Computed values

Task: estimate the ωB97M-V//r2SCAN+rVV10 result for the reaction I* + H* → HI(g) (recombinative desorption) at the two atoms of one dimer (Si-I and Ge-H) on otherwise H-covered Si(001)-2×1 (2.36 nm² cell) (remark: not checked against measurements).
Answer: overall reaction energy, products separated 2.91 eV, ΔE_rxn (adsorbed products, before desorption) 2.38 eV and desorption energy E_des (gaseous product) 0.53 eV

Task: estimate the optB88-vdW//rev-vdW-DF2 result for the CH3* → CH2* + H* step on NiSi(111) with Ni/Si termination and a CH3 precoverage of 5.2 nm⁻² (1.16 nm² of surface per periodic cell) (remark: not checked against measurements; the layer rearranges into a higher form than its reference, and a lower one may exist).
Answer: reaction energy at infinite separation of the adsorbed species 0.42 eV

Q: What does rev-vdW-DF2 give for the reaction Hf(CH3)2Cp2* → Hf(CH3)2(Cp)* + (Cp)* on Hf/N-terminated HfN(100) (remark: this method puts whole depositions too far uphill; an adsorbed state has a lower form, perhaps behind a barrier)?
A: The reaction energy at infinite separation of the adsorbed species is -1.74 eV.

Task: estimate the RPBE//rev-vdW-DF2 result for the surface reaction in which Ir(chd)* and O* give Ir(cyclo[CH2CHCHCHCHCH])* and OH* on an Ir(100) slab (chd: 1,3-cyclohexadiene) (remark: this method puts whole depositions too far uphill).
Answer: reaction energy at infinite separation of the adsorbed species -0.33 eV